First-principles data

Formula; Symmetry; Case; Method; Typical dNN(F–F) [Å]; Typical distance d(F–C) to the closest C atom [Å]; Typical distance d(F–Ta) to the closest Ta atom [Å]; Typical dNN(C–C) [Å]; Typical distance d(C–Ta) to the closest Ta atom [Å]; Typical dNN(Ta–Ta) [Å]
TaC; Fm-3m; randomly placed F atoms on C sites, 2.9 per 100 lattice sites, or 6% of the C sites; PBEsol; 4.60; 3.02; 2.29; 3.12; 2.20; 3.02